Relaxed structures from a DFT study of P on C's site next to Ti on Si's site in SiC (P63mc); 4H polytype

They can include metastable forms, forms that only their symmetry keeps from distorting, and reference structures, such as a clean host or a free molecule. Many lattices were held, and may come from another functional. Learned potentials proposed many of the starting structures, and made any amorphous part.

A supercell with the defect (47 C, 1 P, 47 Si and 1 Ti atoms, net moment 1 μB), relaxed in r2SCAN:
96
Lattice="9.2337 5.3311 0 -9.2337 5.3311 0 0 5.3311 10.0772" pbc="T T T"
P -1.535 2.657 1.688
C 1.591 2.669 1.884
C -6.154 5.33 1.885
C 3.075 5.33 1.885
C 6.129 5.283 1.894
C -3.105 5.38 1.89
C 0.026 5.383 1.892
C -4.616 7.996 1.892
C -1.54 8.002 1.891
C 1.536 7.997 1.892
C 4.564 7.999 1.883
C 0.025 10.615 1.893
Si -4.621 4.444 2.518
Si 1.544 4.445 2.519
Si 4.595 4.418 2.523
Si -6.127 7.101 2.517
Si -3.084 7.14 2.53
Si 0.006 7.141 2.53
Si 3.05 7.102 2.516
Si 1.561 9.75 2.521
Si -1.539 9.766 2.533
Si 0.166 1.687 2.563
Si -1.539 4.628 2.556
Si 5.992 7.019 2.559
C 1.543 4.438 4.409
C -1.538 4.463 4.423
C -6.152 7.101 4.408
C -3.073 7.116 4.432
C -0.004 7.117 4.432
C 3.077 7.1 4.407
C 6.136 7.1 4.423
C -4.622 9.768 4.415
C -1.537 9.773 4.434
C 1.546 9.768 4.414
C 4.614 9.769 4.407
C 0.025 12.43 4.426
Si -3.093 5.332 5.035
Si 0.015 5.333 5.036
Si 3.077 5.329 5.041
Si -7.681 7.998 5.046
Si -4.625 7.993 5.037
Si 1.548 7.994 5.036
Si 4.605 7.998 5.045
Si 7.696 7.998 5.012
Si -3.086 10.662 5.041
Si 0.01 10.662 5.041
Si 3.079 10.66 5.04
Si -1.539 8.002 5.086
C 0.019 5.315 6.906
C -4.644 7.988 6.908
C 1.564 7.989 6.908
C 4.611 7.998 6.921
C 6.133 10.644 6.904
C -6.158 10.663 6.927
C -3.086 10.689 6.906
C 0.008 10.689 6.905
C 3.077 10.662 6.926
C -1.539 13.33 6.907
C 1.542 13.331 6.922
C -1.543 8.007 7.021
Si -1.541 6.121 7.524
Si -3.17 8.938 7.543
Si 0.089 8.938 7.54
Si -1.54 11.555 7.548
Si 1.538 6.223 7.558
Si -6.169 8.891 7.564
Si 3.088 8.89 7.563
Si 6.148 8.872 7.553
Si -4.628 11.563 7.56
Si 1.547 11.564 7.56
Si 4.614 11.554 7.557
Si 0.004 14.204 7.554
C -1.545 5.971 9.38
Ti -1.523 7.945 9.415
C 6.139 8.851 9.448
C -3.274 9.01 9.372
C 0.198 9.018 9.375
C -1.541 11.553 9.447
C 0.011 14.184 9.449
C 1.528 6.229 9.45
C -6.191 8.897 9.453
C 3.111 8.896 9.453
C -4.643 11.582 9.451
C 1.563 11.586 9.451
C 4.621 11.559 9.45
Si -4.645 8.019 10.062
Si 1.567 8.017 10.064
Si 4.614 7.997 10.074
Si 6.136 10.62 10.069
Si -6.161 10.668 10.068
Si -3.108 10.689 10.063
Si 0.028 10.698 10.066
Si 3.081 10.668 10.067
Si -1.54 13.326 10.068
Si 1.539 13.331 10.074
Si 0.014 15.954 10.069

A supercell with the defect (47 C, 1 P, 47 Si and 1 Ti atoms, net moment 1 μB), relaxed in HSE06:
96
Lattice="9.2337 5.3311 0 -9.2337 5.3311 0 0 5.3311 10.0772" pbc="T T T"
P -1.535 2.657 1.692
C 1.591 2.668 1.883
C -6.154 5.33 1.885
C 3.075 5.329 1.885
C 6.128 5.282 1.894
C -3.105 5.381 1.891
C 0.026 5.383 1.892
C -4.616 7.996 1.892
C -1.54 8.002 1.892
C 1.537 7.996 1.892
C 4.563 7.999 1.882
C 0.025 10.614 1.893
Si -4.621 4.444 2.518
Si 1.543 4.445 2.519
Si 4.594 4.418 2.522
Si -6.127 7.101 2.516
Si -3.084 7.141 2.53
Si 0.006 7.142 2.531
Si 3.05 7.101 2.516
Si 1.561 9.749 2.521
Si -1.539 9.766 2.534
Si 0.168 1.685 2.564
Si -1.539 4.631 2.557
Si 5.99 7.017 2.561
C 1.543 4.438 4.409
C -1.538 4.465 4.424
C -6.153 7.101 4.407
C -3.073 7.116 4.433
C -0.004 7.117 4.433
C 3.077 7.1 4.407
C 6.135 7.101 4.423
C -4.622 9.768 4.415
C -1.538 9.772 4.435
C 1.546 9.768 4.414
C 4.614 9.769 4.407
C 0.025 12.431 4.426
Si -3.093 5.333 5.035
Si 0.015 5.334 5.036
Si 3.077 5.329 5.041
Si -7.681 7.998 5.046
Si -4.626 7.994 5.035
Si 1.549 7.994 5.035
Si 4.604 7.998 5.045
Si 7.696 7.998 5.011
Si -3.086 10.663 5.041
Si 0.01 10.662 5.04
Si 3.079 10.66 5.04
Si -1.539 8.002 5.088
C 0.02 5.315 6.906
C -4.644 7.988 6.907
C 1.564 7.989 6.907
C 4.611 7.999 6.921
C 6.132 10.644 6.904
C -6.158 10.664 6.927
C -3.086 10.69 6.905
C 0.007 10.69 6.905
C 3.077 10.663 6.927
C -1.54 13.33 6.907
C 1.543 13.331 6.923
C -1.542 8.007 7.023
Si -1.541 6.119 7.523
Si -3.17 8.939 7.543
Si 0.09 8.94 7.539
Si -1.54 11.556 7.549
Si 1.538 6.223 7.558
Si -6.168 8.891 7.564
Si 3.087 8.89 7.564
Si 6.148 8.872 7.554
Si -4.627 11.563 7.561
Si 1.546 11.564 7.561
Si 4.613 11.554 7.557
Si 0.004 14.204 7.555
C -1.544 5.968 9.379
Ti -1.523 7.942 9.415
C 6.139 8.849 9.449
C -3.274 9.011 9.37
C 0.2 9.019 9.373
C -1.54 11.553 9.447
C 0.012 14.183 9.449
C 1.528 6.229 9.451
C -6.191 8.897 9.453
C 3.111 8.895 9.453
C -4.643 11.582 9.451
C 1.564 11.586 9.452
C 4.622 11.558 9.45
Si -4.645 8.019 10.06
Si 1.568 8.018 10.062
Si 4.614 7.997 10.074
Si 6.137 10.618 10.069
Si -6.161 10.668 10.067
Si -3.108 10.689 10.063
Si 0.029 10.698 10.065
Si 3.081 10.668 10.067
Si -1.54 13.326 10.068
Si 1.54 13.33 10.074
Si 0.013 15.952 10.068

A supercell with the defect (47 C, 1 P, 47 Si and 1 Ti atoms, net moment 1 μB), relaxed in PBEsol:
96
Lattice="9.2337 5.3311 0 -9.2337 5.3311 0 0 5.3311 10.0772" pbc="T T T"
Si 4.614 2.667 -0.001
Si 1.538 8 0
P -1.535 2.659 1.641
C 1.59 2.67 1.883
C -6.155 5.33 1.886
C 3.075 5.329 1.886
C 6.131 5.283 1.896
C -3.106 5.38 1.892
C 0.027 5.382 1.894
C -4.615 7.996 1.894
C -1.54 8.002 1.892
C 1.536 7.997 1.894
C 4.564 8 1.882
C 0.022 10.615 1.894
Si -4.621 4.444 2.518
Si 1.543 4.445 2.52
Si 4.594 4.419 2.525
Si -6.127 7.1 2.518
Si -3.083 7.14 2.533
Si 0.005 7.142 2.534
Si 3.05 7.101 2.518
Si -1.539 9.766 2.535
Si 1.561 9.751 2.524
Si 0.161 1.689 2.559
Si -1.539 4.622 2.555
Si 5.997 7.021 2.557
C 1.544 4.437 4.409
C -1.537 4.459 4.422
C -6.153 7.099 4.409
C -3.07 7.114 4.434
C -0.005 7.115 4.434
C 3.079 7.099 4.408
C 6.14 7.102 4.421
C -4.62 9.768 4.417
C -1.536 9.772 4.436
C 1.546 9.768 4.415
C 4.615 9.768 4.407
C 0.022 12.431 4.423
Si -3.092 5.33 5.034
Si 0.015 5.331 5.035
Si 3.078 5.329 5.043
Si -7.682 7.997 5.046
Si -4.625 7.992 5.036
Si 1.549 7.994 5.036
Si 4.606 7.999 5.045
Si 7.697 7.998 5.013
Si -3.084 10.663 5.04
Si 0.01 10.662 5.039
Si 3.08 10.658 5.042
Si -1.539 8.004 5.091
C 0.019 5.315 6.907
C -4.646 7.985 6.909
C 1.566 7.987 6.909
C 4.612 7.998 6.922
C 6.133 10.644 6.905
C -6.158 10.663 6.929
C -3.085 10.692 6.907
C 0.008 10.691 6.907
C 3.078 10.661 6.928
C -1.539 13.329 6.908
C 1.541 13.33 6.923
C -1.544 8.012 7.023
Si -1.541 6.122 7.522
Si -3.175 8.938 7.536
Si 0.092 8.937 7.534
Si 1.536 6.224 7.561
Si -6.169 8.891 7.565
Si 3.088 8.889 7.563
Si 6.149 8.872 7.553
Si -4.628 11.563 7.562
Si -1.54 11.557 7.55
Si 1.548 11.564 7.561
Si 4.615 11.553 7.56
Si 0.003 14.204 7.554
C -1.544 5.987 9.39
Ti -1.529 7.951 9.359
C 6.14 8.855 9.449
C -3.265 9.005 9.377
C 0.186 9.011 9.381
C -1.541 11.556 9.449
C 0.01 14.188 9.449
C 1.531 6.228 9.452
C -6.19 8.896 9.454
C 3.108 8.895 9.453
C -4.642 11.58 9.452
C 1.56 11.583 9.453
C 4.619 11.558 9.452
Si -4.647 8.014 10.065
Si 1.568 8.012 10.066
Si 6.132 10.624 10.074
Si -6.159 10.667 10.07
Si -3.105 10.693 10.068
Si 0.023 10.7 10.07
Si 3.079 10.667 10.069
Si -1.54 13.33 10.07
Si 0.018 15.957 10.073

A supercell with the defect (47 C, 1 P, 47 Si and 1 Ti atoms, net moment 1 μB), relaxed in RPBE:
96
Lattice="9.2337 5.3311 0 -9.2337 5.3311 0 0 5.3311 10.0772" pbc="T T T"
Si 4.614 2.667 -0.001
Si 1.539 8 -0.001
P -1.535 2.659 1.661
C 1.591 2.67 1.883
C -6.155 5.33 1.886
C 3.075 5.33 1.885
C 6.13 5.283 1.895
C -3.106 5.38 1.891
C 0.027 5.382 1.893
C -4.616 7.996 1.893
C -1.54 8.002 1.891
C 1.536 7.997 1.893
C 4.564 8.001 1.882
C 0.023 10.615 1.893
Si -4.621 4.444 2.518
Si 1.543 4.445 2.52
Si 4.594 4.419 2.525
Si -6.127 7.1 2.518
Si -3.083 7.14 2.532
Si 0.005 7.142 2.533
Si 3.05 7.101 2.518
Si -1.539 9.766 2.535
Si 1.561 9.751 2.524
Si 0.163 1.688 2.561
Si -1.539 4.625 2.556
Si 5.995 7.02 2.558
C 1.544 4.437 4.408
C -1.537 4.46 4.423
C -6.153 7.099 4.408
C -3.071 7.115 4.433
C -0.005 7.116 4.433
C 3.078 7.099 4.408
C 6.139 7.102 4.422
C -4.621 9.768 4.416
C -1.537 9.772 4.434
C 1.546 9.768 4.415
C 4.614 9.768 4.406
C 0.022 12.431 4.425
Si -3.093 5.331 5.034
Si 0.015 5.332 5.034
Si 3.077 5.329 5.042
Si -7.682 7.998 5.046
Si -4.625 7.992 5.036
Si 1.549 7.994 5.035
Si 4.605 7.998 5.045
Si 7.696 7.998 5.012
Si -3.084 10.662 5.039
Si 0.01 10.662 5.039
Si 3.079 10.659 5.042
Si -1.539 8.004 5.089
C 0.02 5.315 6.906
C -4.646 7.985 6.908
C 1.566 7.987 6.908
C 4.612 7.998 6.922
C 6.132 10.644 6.904
C -6.158 10.663 6.929
C -3.085 10.692 6.906
C 0.007 10.691 6.906
C 3.078 10.661 6.928
C -1.539 13.33 6.908
C 1.542 13.331 6.923
C -1.543 8.011 7.019
Si -1.541 6.122 7.52
Si -3.173 8.938 7.537
Si 0.091 8.937 7.535
Si -1.54 11.557 7.55
Si 1.537 6.224 7.56
Si -6.169 8.891 7.565
Si 3.088 8.89 7.564
Si 6.149 8.872 7.554
Si -4.628 11.562 7.562
Si 1.547 11.564 7.561
Si 4.615 11.553 7.559
Si 0.003 14.204 7.555
C -1.544 5.976 9.386
Ti -1.527 7.948 9.381
C 6.14 8.852 9.448
C -3.271 9.009 9.376
C 0.193 9.016 9.379
C -1.541 11.554 9.448
C 0.011 14.186 9.449
C 1.53 6.229 9.452
C -6.191 8.897 9.454
C 3.11 8.895 9.453
C -4.643 11.581 9.452
C 1.562 11.585 9.452
C 4.62 11.559 9.451
Si -4.647 8.015 10.064
Si 1.568 8.013 10.065
Si 6.133 10.622 10.073
Si -6.16 10.667 10.069
Si -3.106 10.693 10.067
Si 0.025 10.701 10.069
Si 3.08 10.667 10.068
Si -1.54 13.328 10.069
Si 0.017 15.955 10.072
